Within r2SCAN+U, monoclinic bismuth iron gallium oxide Bi2FeGaO6 (space group Cm, no. 8) is found to have an EFG tensor eigenvalue Vzz for Ga of -3.74 ×10²¹ V/m², an electric field gradient asymmetry η at the gallium nucleus of 0.92, a magnitude of the Ga quadrupole coupling constant of 15.5 MHz and a highest Ga NQR frequency of 8.76 MHz. Within r²SCAN, rhombohedral Ag-Zn-Ga compound AgZn6Ga (space group R-3, no. 148) is found to have an EFG tensor eigenvalue Vzz for Ga of 5.54 ×10²¹ V/m², an electric field gradient asymmetry η at the gallium nucleus of 0.01, a magnitude of the Ga quadrupole coupling constant of 22.9 MHz and a highest Ga NQR frequency of 11.5 MHz. Within r²SCAN, monoclinic ScKP2O7 (space group P2_1/c, no. 14) is found to have an EFG tensor eigenvalue Vzz for K of -1.23 ×10²¹ V/m², an electric field gradient asymmetry η at the potassium nucleus of 0.55, a magnitude of the K quadrupole coupling constant of 1.79 MHz, a highest K NQR frequency of 0.939 MHz, an EFG tensor eigenvalue Vzz for Sc of 1.55 ×10²¹ V/m² and an electric field gradient asymmetry η at the scandium nucleus of 0.51. Within r²SCAN, hexagonal Sr-Mg-Cu compound SrMg3Cu2 (space group P6/mmm, no. 191) is found to have an EFG tensor eigenvalue Vzz for Cu of 2.09 ×10²¹ V/m², an electric field gradient asymmetry η at the copper nucleus of 0.09, a magnitude of the Cu quadrupole coupling constant of 11.1 MHz and a highest Cu NQR frequency of 5.57 MHz. Within r²SCAN, orthorhombic lanthanum indium tin oxide La4InSnO (space group Cmcm, no. 63) is found to have an EFG tensor eigenvalue Vzz for O of 3.36 ×10²¹ V/m², an electric field gradient asymmetry η at the oxygen nucleus of 0.02, a magnitude of the O quadrupole coupling constant of 2.08 MHz and a highest O NQR frequency of 0.623 MHz. triclinic TcKH2Br8 (space group P-1, no. 2) was studied in r2SCAN+rVV10, where its EFG tensor eigenvalue Vzz for K equals -1.23 ×10²¹ V/m², its electric field gradient asymmetry η at the potassium nucleus equals 0.93, its magnitude of the K quadrupole coupling constant equals 1.79 MHz, its highest K NQR frequency equals 1.02 MHz, its EFG tensor eigenvalue Vzz for Tc equals -4.12 ×10²¹ V/m² and its electric field gradient asymmetry η at the technetium nucleus equals 0.33. rhombohedral La-Y-Ag-Al compound LaY2Ag2Al7 (space group R-3m, no. 166) was studied in r²SCAN, where its EFG tensor eigenvalue Vzz for La equals 5.28 ×10²¹ V/m², its electric field gradient asymmetry η at the lanthanum nucleus equals 0.00, its magnitude of the La quadrupole coupling constant equals 26.3 MHz, its highest La NQR frequency equals 5.63 MHz, its EFG tensor eigenvalue Vzz for Y equals 0.91 ×10²¹ V/m² and its electric field gradient asymmetry η at the yttrium nucleus equals 0.00. Within r²SCAN, orthorhombic calcium palladium nitride Ca2PdN (space group Cmcm, no. 63) is found to have an EFG tensor eigenvalue Vzz for N of -1.49 ×10²¹ V/m², an electric field gradient asymmetry η at the nitrogen nucleus of 0.39, a magnitude of the N quadrupole coupling constant of 0.737 MHz and a highest N NQR frequency of 0.624 MHz. cubic Ti-Rh-Ir compound TiRh6Ir (space group Fm-3m, no. 225) was studied in r²SCAN, where its EFG tensor eigenvalue Vzz for Ti equals 0.00 ×10²¹ V/m², its EFG tensor eigenvalue Vzz for Rh equals -1.81 ×10²¹ V/m², its electric field gradient asymmetry η at the rhodium nucleus equals 0.72 and its EFG tensor eigenvalue Vzz for Ir equals 0.00 ×10²¹ V/m². Within r2SCAN+rVV10, FrCeCdTe3 (space group Cmcm) is found to have an EFG tensor eigenvalue Vzz for Fr of 6.57 ×10²¹ V/m², an electric field gradient asymmetry η at the francium nucleus of 0.19, an EFG tensor eigenvalue Vzz for Cd of -5.74 ×10²¹ V/m² and an electric field gradient asymmetry η at the cadmium nucleus of 0.16. monoclinic C6H8N2O6 (space group C2/c, no. 15) was studied in r2SCAN+rVV10, where its EFG tensor eigenvalue Vzz for N equals -9.57 ×10²¹ V/m², its electric field gradient asymmetry η at the nitrogen nucleus equals 0.41, its magnitude of the N quadrupole coupling constant equals 4.73 MHz and its highest N NQR frequency equals 4.03 MHz. trigonal silver gallium molybdenum oxide AgGaMo2O8 (space group P-3m1, no. 164) was studied in r²SCAN, where its EFG tensor eigenvalue Vzz for Mo equals 1.92 ×10²¹ V/m², its electric field gradient asymmetry η at the molybdenum nucleus equals 0.00, its magnitude of the Mo quadrupole coupling constant equals 1.02 MHz and its highest Mo NQR frequency equals 0.306 MHz.